Calculated properties

We ran RPBE on rescaled rev-vdW-DF2 geometries on a layer of atomic N on the Sc-terminated ScSi(010) surface (axes c < a < b, 10.3 N atoms/nm²) (remark: the same calculation in rev-vdW-DF2 missed its lab check on pure metals) and found that its mean adsorption energy per N atom (N taken from gaseous NH3 minus 3/2 H2, negative if exothermic) is -0.01 eV. When a layer of atomic N on the ferromagnetic Co(0001) surface (nitrogen coverage 4.2 nm⁻²) is calculated with BEEF-vdW on rescaled rev-vdW-DF2 geometries (remark: the same calculation in rev-vdW-DF2 missed its lab check on pure metals), the mean adsorption energy per N atom (N taken from gaseous NH3 minus 3/2 H2, negative if exothermic) is 0.66 eV. When a layer of atomic N on the W(110) surface (nitrogen coverage 10.5 nm⁻²) is calculated with BEEF-vdW on rescaled rev-vdW-DF2 geometries (remark: the same calculation in rev-vdW-DF2 missed its lab check on pure metals), the mean adsorption energy per N atom (N taken from gaseous NH3 minus 3/2 H2, negative if exothermic) is -0.54 eV.